DFT results

1. Zr2HfCN2 (I4/mmm), on the lattice of Ti2HfCN2: PBEsol calculated bandgap 0.0 eV